At the HSE06 level, orthorhombic Bi$_{2}$N$_{2}$OSTh$_{4}$ [C222, no. 21] (+1% biaxial strain in the (100) plane) shows a calculated minimum vertical band gap of 0.607 eV, a strain energy of 2.307 meV/atom and an average in-plane normal stress (+ tensile, − compressive) of 1.649 GPa.

According to PBEsol, orthorhombic CdPbSe$_{4}$Sn$_{2}$ [Cmmm, no. 65] has an enthalpy of formation of -0.46 eV per atom.

According to MS0, Hf5Bi4 [I4/m] (+1.6% biaxial strain in the (001) plane, other dimensions held) has a calculated band gap E$_{g}$ of 0.00 eV.

According to r²SCAN, Nb2Ru [P-3m1] has a mass density of 9.709 g/cm³, a mean nearest-neighbor separation of 2.748 angstrom, a lattice parameter along the a axis of 4.526 angstrom, a c-axis lattice parameter of 5.533 angstrom and a mean Nb-site bond distance (CN = 8) of 2.770 angstrom.

At the r2SCAN50 level, monoclinic BeMgMn$_{2}$Te$_{4}$ [Cm, no. 8] (+4.5% uniaxial strain along [010], other dimensions held) shows a net magnetization of 0.00 μB per atom.

According to HSE12s, Zn4Sn3SiP8 [C2] (+2.4% biaxial strain in the (001) plane) has a calculated band gap E$_{g}$ of 1.71 eV.

At the MACE-MPA-0 (machine-learned potential) level, hexagonal As$_{2}$FeY$_{6}$ [P$\bar{6}$2m, no. 189] shows a single-crystal elastic constant C44 of 41.47 GPa, a ν (Hill average) of 0.295, a polycrystalline longitudinal elastic wave velocity v$_{l}$ of 4.598 km/s, a S-wave velocity of the polycrystalline material of 2.478 km/s and a Debye temperature from elastic constants of 284.0 K.

According to PBEsol, wadsleyite (magnesium orthosilicate) [Imma, no. 74] (+2.4% biaxial strain in the (001) plane) has an electron band mass of 0.38 m_0.